Formula; Symmetry; Theory; Ionization energy [eV]
TeO₂ (001) surface; P2₁/m; r2SCAN+D4; 6.83
Mn₅(HAsO₄)₂(AsO₄)₂·4H₂O (111̄) surface; C2/c; r2SCAN+U; 5.71
Mn₆O₆TeF₆ (0001) surface; R3̄; r2SCAN; 5.76
PBrCl₄ (100) surface; P4/nmm; r2SCAN+rVV10; 5.75